DFT results

Crystal & Symmetry & System & Functional & Result & experiment \\
\hline
SrLaPSe & P4/mmm & - & HSE06 & calculated direct gap E$_{g}$^dir 0.65 eV; calculated E$_{g}$^SOC 0.59 eV; crystallographic density D$_{x}$ 4.82 g/cm3; decomposition energy (negative if stable) 69 meV/atom & - \\
YAlSi$_{2}$ & P$\bar{3}$m1, no. 164 & (0001) facet & r2SCAN & specific surface energy 0.79 J/m² & - \\
Na2Yb9Sn3O4 & Cmmm & - & r2SCAN+rVV10 & cell volume per atom 20.6 A^3/atom & - \\
Sr$_{3}$BiN & Pm$\bar{3}$m, no. 221 & - & HSE06 with spin-orbit coupling where it matters, averaged at 300 K, over all directions & average hole effective mass (HSE06) 0.18 mₑ & - \\
HfIn & Cmcm, no. 63 & (001) facet & r2SCAN & specific surface energy 1.32 J/m² & - \\
Zr$_{3}$Bi & Cmcm, no. 63 & (010) facet & the study of adsorption in HSE06 (starting from r2SCAN's structures) & hydrogen adsorption energy calculated with the HSE06 hybrid functional -0.25 eV & - \\
Y$_{6}$WO$_{12}$ & R$\bar{3}$, no. 148 & - & G0W0 with spin-orbit coupling & calculated VBM–CBM gap 5.11 eV & - \\
BaGeN$_{2}$ & I$\bar{4}$2d, no. 122 & - & the study of doping limits (r2SCAN, against HSE06's band edges) & lowest Fermi level attainable by p-type doping, referenced to the VBM 0.55 eV; n-type dopability limit below the conduction-band minimum (CBM) 1.96 eV; lower of the two doping limits, each measured into the gap from its band edge 0.55 eV & - \\
AgGaP2S6 & Pbca & - & r2SCAN+rVV10 & net spin moment 0.00 μB per atom & - \\
KAlTa$_{4}$Te$_{4}$ & P4/m, no. 83 & - & r2SCAN+rVV10 & E$_{form}$ -0.54 eV per atom & - \\
TiTa2O6 & P42/mnm & - & r2SCAN & net spin moment 0.00 μB per atom & - \\
ScMoO$_{3}$ & R3c, no. 161 & - & r2SCAN+U & calculated VBM–CBM gap 3.32 eV & - \\
BaLaH$_{3}$O & P2$_{1}$/m, no. 11 & - & r2SCAN+rVV10 & G-modulus 26 GPa; Young modulus 67 GPa & - \\
RbAlTiO$_{4}$ & Pna2$_{1}$, no. 33 & - & an optimally tuned hybrid with spin-orbit coupling & calculated VBM–CBM gap 7.69 eV & - \\
BaO (barium monoxide) & P6$_{3}$/mmc, no. 194 & (0001) facet & r2SCAN & ionization potential (IP) 3.13 eV & BaO (Fm-3m): ionisation energy = 5 eV (photoemission threshold) \\
K6Bi2O & Amm2 & (001) surface & r2SCAN+rVV10 & specific surface energy 0.30 J/m² & - \\